First-principles data

| Formula | Space group | Functional | Result |
|---|---|---|---|
| ordered Sr0.5Ca0.5Se | P63/mmc, #194 | r2SCAN+rVV10 shifted to the HSE06 gap | refractive index at long wavelengths 2.22; electronic permittivity 4.93; refractive index at 589 nm 2.33; birefringence at long wavelengths 0.050; birefringence at 589 nm 0.070; Abbe number 15 |
| Cl7Cs3Pd | P4/mbm, #127 | r2SCAN+rVV10 | nearest neighbours (Pd–Cl) 2.32 Å; nearest neighbours (Cs–Cl) 3.40 Å |
| CuAgZn | C2/m | r²SCAN | energy of formation 0.0 eV per atom |
| Br4OsTb4 | C2/c, #15 | r2SCAN+rVV10 | mean Bader charge (Tb) 1.50 e; mean Bader charge (Os) -2.88 e; mean Bader charge (Br) -0.78 e |
| In4La5Sr | P4/mmm, #123 | r²SCAN | shear modulus 16.8 GPa; Young's modulus 43.5 GPa; Poisson ratio 0.30; density 5.94 g/cm³; hydrostatic bulk modulus 35.3 GPa; universal anisotropy index 2.0 |
| NbV3Mo2 | P4/mmm | r²SCAN | interband ε2 (0.5 eV) 103; interband ε2 (0.75 eV) 62; interband ε2 (1 eV) 33; interband ε2 (1.25 eV) 28; interband ε2 (1.5 eV) 29; interband ε2 (2 eV) 29 |
| AgAsLa | P63/mmc, #194 | r²SCAN | mean Bader basin volume (La) 23.5 Å³; mean Bader basin volume (Ag) 22.0 Å³; mean Bader basin volume (As) 26.3 Å³ |
| Cu2Ni5Zn | I4/mmm, #139 | r²SCAN | net moment 0.3 μB per atom |